Compound  Space group  System  Theory  Remark  Result  measured
LiAgF2  R-3m, no. 166  -  GW (G₀W₀@PBEsol)  -  calculated band gap 3.45 eV  -
CuVO2F2  P21/c  -  PBE+U  -  energy of formation -2.15 eV/atom  -
TiVO4  Cm, no. 8  +3% uniaxial strain along [010]  GGA-PBE  -  net moment 0.17 μB/atom  -
ZrSe2  P42/nmc  -  GGA-PBEsol  -  density 5.923 g/cm³; mean distance to the nearest neighbour 2.675 Å; lattice constant a 4.595 Å; lattice constant c 6.616 Å; mean distance from the Se site to its 2 nearest neighbours 2.675 Å  ZrSe2 (P-3m1): density = 5.47 g/cm³
Al2SeS  -  atomically thin sheet  HSE06@PBE  doubtful  electron affinity 3.73 eV  -
Mg6SSe5  Cm, no. 8  -  PET-OMAD-S (machine-learned potential)  -  lowest optical phonon at the zone centre (negative if imaginary) 44.12 cm⁻¹  -
ZnCdTe2  P-4m2, no. 115  +3.6% biaxial strain in the (001) plane  GW (G₀W₀@PBE)  -  calculated smallest direct gap 1.690 eV  -
IrAl5  R-3c  -  RPBE  -  density of states within about 0.4 eV of the Fermi level 0.423 states/eV per atom  -
tetragonal rutile SnO2  -  +2% biaxial strain in the (110) plane, other dimensions held  r²SCAN  without LO-TO splitting  top optical phonon 722 cm-1  unstrained SnO2 (rutile, P42/mnm): highest zone-centre phonon = 782 cm⁻¹ (single crystal, B2g, Raman active)
olivine Mg2SiO4  -  +1.6% uniaxial strain along [100], other dimensions held  GGA-PBEsol  -  hole mass (harmonic mean over directions) 2.186 m_e; energy relative to the unstrained cell 1.346 meV/atom; uniaxial stress, positive in tension 2.987 GPa  -
CdHgZnSe3  P3m1  -  Stillinger-Weber (force field)  -  elastic constant C44 19.47 GPa; Poisson's ratio (Hill average) 0.311; longitudinal speed of sound in a polycrystal 3.708 km/s; transverse speed of sound in a polycrystal 1.943 km/s; elastic Debye temperature 218.3 K  -
CrC  P-6m2  on the lattice of WC  GGA-PBEsol  -  mean distance to the nearest neighbour 2.193 Å; mean distance from the Cr site to its 6 nearest neighbours 2.193 Å  -
NbV3O8  Cmmm, no. 65  +6.75% shear strain between [001] and [100]  DFT-LDA  -  calculated band gap 0.00 eV  -
PdS2  -  sheet  r²SCAN  -  mean electron mass 0.73 m_e  -
CsSbNb2O7  P4/mmm, no. 123  -  GGA-PBEsol  -  mean electron mass 0.53 m_e  -
K4HF3  P4/mmm, no. 123  -  PBE0@PBE  -  calculated band gap 5.66 eV  -
Sn4SiGe3  P3m1, no. 156  +3% biaxial strain in the (0001) plane  DFT-LDA  -  density of states within about 0.2 eV of the Fermi level 0.088 states/eV per atom; energy relative to the unstrained cell 17.84 meV/atom; mean in-plane stress, positive in tension 3.354 GPa  -
HgZnSeTe  R3m, no. 160  -  GGA-PBE  -  energy of formation -0.36 eV/atom  -
CaTaNb2O6  Amm2, no. 38  -  DFT-LDA  -  energy of formation -2.65 eV/atom  -
La2RuAlO6  I4/m  -  r²SCAN  -  density of states within about 0.2 eV of the Fermi level 0.338 states/eV per atom; spin polarisation near the Fermi level -99.83 %; largest spin moment on one atom 0.758 μB  -
InGaSnO5  P2/m, no. 10  -  GGA-PBE  -  calculated band gap 1.24 eV  -
AgGaOTe  R3m, no. 160  -  PBE+D3  -  density of states within about 0.2 eV of the Fermi level 0.304 states/eV per atom  -
ScCo6Sn4Ge2  P6/mmm  -  GGA-PBE  -  lattice constant a 5.223 Å; lattice constant c 8.302 Å  -
In2SbF  P-6m2, no. 187  at 2 GPa  rev-vdW-DF2  -  calculated band gap 0.00 eV  -